Computed values

formula  case  functional  normal stress (at 0% strain) [GPa]  normal stress (at 3% strain) [GPa]  normal stress (at 6% strain) [GPa]  normal stress (at 9% strain) [GPa]  normal stress (at 12% strain) [GPa]  normal stress (at 15% strain) [GPa]
substitutional Mg at the Σ5(210)[001] symmetric tilt grain boundary in fcc Cu  one Mg atom per 0.14 nm² of boundary, pulled along its normal at 0 K with the lateral lattice held, 30-site bicrystal 3.6 Å across at its narrowest with boundaries 12 Å apart, strain counted from the clean bicrystal's length, tension positive  r2SCAN meta-GGA  -6.3  -0.7  4.1  8.2  11.3  12.7